AlGaAsSb (R3m, no. 160) by PET-MAD-S 1.6 (machine-learned potential) → single-crystal elastic constant C44 30.22 GPa
nickel monoaluminide (R-3m, no. 166), (10-10) face, 6.2 Å thin film by GGA-PBEsol → average nearest-neighbor distance ⟨dNN⟩ 2.408 angstrom, film thickness t from the outermost nuclear positions 5.258 angstrom, minimum distance between any two atoms 2.379 angstrom
hexagonal caesium magnesium chloride by GGA-PBE → heat of formation -2.01 eV/atom
Ti2PbSrO6 (P4mm, no. 99), substitutional Bi impurity at the Ti site (site 2 of 2), 12.5% Bi doping by GGA-PBE → cell length a 3.891 angstrom, unit cell dimension c 9.195 angstrom, mean dopant-site bond length (CN = 5) 2.175 angstrom, relative change in mean atomic volume 10.25 %
ZrRbCsF6 (P-3m1, no. 164) by PET-MAD-S 1.6 (machine-learned potential) → heat of formation -3.71 eV/atom
Ta2BP (R-3m, no. 166) by SevenNet-0 (machine-learned potential) → mean atomic volume 14.4 Å3/atom
Al2AgCuSe4 (I-4, no. 82) by PBE+U (remark: doubtful: it includes the strain energy of another functional's geometry) → mixing energy relative to CuAlSe2 and AgAlSe2 in the I-42d structure 6.773 meV per atom
Cd4S3Te (Pmm2, no. 25) by HSE → calculated bandgap energy 1.43 eV